Formula, System, Functional, Remark, Result
(112̄4)[11̄00] STGB in hcp Hf, -, LAK + Landauer transport, the same calculation in r2SCAN missed its lab check; may include another fault beside the boundary; a lower structure may exist; may depend on the cell's size; the boundary is a wide layer, specific resistance 3.73 fΩ m²; mean electron reflection probability 66.8 %; Landauer conductance per area 0.1790 ×10¹⁵ S/m²
the Σ89 (850)[001] symmetric tilt grain boundary in fcc Cu, -, PBEsol + Landauer transport, the same calculation in r2SCAN missed its lab check, specific resistance 0.126 fΩ m²; mean electron reflection probability 12.8 %; Landauer conductance per area 1.016 ×10¹⁵ S/m²
the asymmetric 54° grain boundary (-10 -3 -1)/(9 4 -3) in θ-CuAl2, -, PBEsol + Landauer transport, the same calculation in r2SCAN missed its lab check on pure metals' clean boundaries; may not be converged, specific resistance 0.978 fΩ m²; mean electron reflection probability (incident from the (-10 -3 -1) grain) 48.5 %; mean electron reflection probability (incident from the (9 4 -3) grain) 48.9 %; Landauer conductance per area 0.4976 ×10¹⁵ S/m²
hcp Ru(0001) / hcp Ru(0001) interface with 12.3 B atoms per nm² inserted, "stacking from bottom to top, close-packed rows parallel", PBEsol + Landauer transport, the same calculation in r2SCAN missed its lab check on sharp joins of pure metals; an idealized interface, specific resistance 0.582 fΩ m²; mean electron reflection probability 49.6 %; Landauer conductance per area 0.8521 ×10¹⁵ S/m²